Calculated properties

We ran DFT-r2SCAN on LaPtGe [P-6m2] and found that its unscreened intraband plasma energy is 3.63 eV, its smallest eigenvalue of the unscreened plasma frequency tensor is 1.39 eV, its ħω of the lowest plasmon is 12.84 eV, its quasi-static Q_LSPR (−ε_1/ε_2) at 633 nm is 0.41, its solar absorptivity of the opaque material is 46 % and its light transmittance τ_v of a 10 nm layer is 49 %. We ran DFT-r2SCAN on Y3GaOS [P21/m] and found that its unscreened intraband plasma energy is 2.47 eV, its smallest eigenvalue of the unscreened plasma frequency tensor is 1.55 eV, its ħω of the lowest plasmon is 14.28 eV, its solar absorptivity of the opaque material is 58 %, its light transmittance τ_v of a 10 nm layer is 44 % and its width of the hyperbolic region is 0.00 eV. When CaRh3SnGe [P-6m2] is calculated with DFT-r2SCAN, the unscreened intraband plasma energy is 4.91 eV, the smallest eigenvalue of the unscreened plasma frequency tensor is 2.80 eV, the ħω of the lowest plasmon is 14.82 eV, the quasi-static Q_LSPR (−ε_1/ε_2) at 633 nm is 0.54, the solar absorptivity of the opaque material is 39 % and the light transmittance τ_v of a 10 nm layer is 35 %. We ran DFT-r2SCAN on Ca3Pt3Cu [Cmcm] and found that its unscreened intraband plasma energy is 3.67 eV, its smallest eigenvalue of the unscreened plasma frequency tensor is 3.33 eV, its ħω of the lowest plasmon is 9.06 eV, its quasi-static Q_LSPR (−ε_1/ε_2) at 633 nm is 0.16, its solar absorptivity of the opaque material is 47 % and its light transmittance τ_v of a 10 nm layer is 39 %.